Crystal  Space group  Case  Theory  Lattice constant a [Å]  Lattice constant b [Å]  Lattice constant c [Å]  Mean distance from the doped site to its 4 nearest neighbours [Å]  Change in volume per atom [%]
Y2Co4GaGe3  C222, #21  substitutional aluminum impurity at the germanium site (AlGe) (4-fold site), sublattice concentration 1/9  r²SCAN  5.604  5.602  9.877  2.407  0.156